Simulation summary

1. hexagonal boron nitride (P6̄m2, no. 187), uniaxially strained by +2% along [11̄00]: r2SCAN+rVV10 mean strain normal to the load axis -0.183 %
2. tetragonal ordered TaW₀.₈Mo₀.₂ (P4/mmm, no. 123), uniaxially strained by -1.5% along [110]: r²SCAN mean strain normal to the load axis 0.581 %
3. trigonal Pd₂AuAgSn₄ (P3̄m1, no. 164), uniaxially strained by +1% along [0001]: r²SCAN mean strain normal to the load axis -0.338 %
4. tetragonal NpIr₂Si₂ (P4/nmm, no. 129), uniaxially strained by +1.5% along [001]: GGA-PBEsol (remark: not the ground state) mean strain normal to the load axis -0.516 %
5. hexagonal Au₂InGa₂ (P6₃/mmc, no. 194), uniaxially strained by +2% along [0001]: r²SCAN mean strain normal to the load axis -0.663 %
6. CdZnO2 (P3m1), +1% uniaxial strain along [1-100]: r²SCAN mean strain normal to the load axis -0.367 %
7. V2TiZr2N5 (R3m), -0.75% uniaxial strain along [0001]: r²SCAN mean strain normal to the load axis 0.263 %
8. Mo2W2S7Te (P3m1), +1.6% uniaxial strain along [11-20]: HSE06+D3 mean strain normal to the load axis -0.261 %
9. tetragonal Ba₂ScBiN₆ (P4/mmm, no. 123), uniaxially strained by +2.4% along [110]: r²SCAN mean strain normal to the load axis -0.953 %
10. V4ZnC2As (P-6m2), +1.5% uniaxial strain along [11-20]: r²SCAN mean strain normal to the load axis -0.363 %
11. tetragonal NbRu₃ (I4/mmm, no. 139), uniaxially strained by -2.4% along [001]: r²SCAN mean strain normal to the load axis 0.900 %
12. tetragonal hafnium silicate (I4₁/amd, no. 141), uniaxially strained by +0.75% along [110]: r²SCAN mean strain normal to the load axis -0.269 %